DFT results

* zinc-blende SiGe [F-43m, cubic], Cd replacing Si (Cd(Si)), an ordered alloy, charge 0, spin 1, about C3v symmetry, nucleus: Ge with 3 Si at 2.36 to 2.38 Å and 1 Cd at 2.60 Å, with the most spin, mean of 3 alike: PBEsol on HSE06 geometries (remark: the ground state is unsure; probably depends on the cell's size; the isotropic part lacks core polarization) isotropic ⁷³Ge hyperfine coupling a -7.15 MHz, axial ⁷³Ge hyperfine coupling b (A∥ = a + 2b) -4.11 MHz
* rutile germanium dioxide [P4₂/mnm, tetragonal], Mn replacing Ge (Mn(Ge)), charge -1, spin 2, about D2h symmetry, nucleus: Ge with 6 O at 1.85 to 1.93 Å, 2.86 Å from the atom with the most spin, mean of 2 alike: r²SCAN on HSE06 geometries (remark: the isotropic part lacks core polarization) isotropic ⁷³Ge hyperfine coupling a -4.43 MHz, axial ⁷³Ge hyperfine coupling b (A∥ = a + 2b) -0.17 MHz
* diamond-cubic germanium, substitutional Cu (Cu(Ge)), at the measured lattice, charge -2, spin 1/2, about Cs symmetry, nucleus: Ge with 4 Ge at 2.45 Å, 4.09 Å from the atom with the most spin, mean of 3 alike: r²SCAN on HSE06 geometries (remark: probably depends on the cell's size; sensitive to the k-mesh; the isotropic part lacks core polarization) isotropic ⁷³Ge hyperfine coupling a -5.29 MHz, axial ⁷³Ge hyperfine coupling b (A∥ = a + 2b) -1.19 MHz